formula & system & functional & remark & interlayer binding energy (per interface) [meV/Å²] \\
\hline
3L-WSe$_{2}$ in the AbA/BcB/CaC configuration & stacking written from the bottom layer up, anion sites capitalized & optB86b-vdW & not checked against measurements; sensitive to the choice of valence shells & 24.75 \\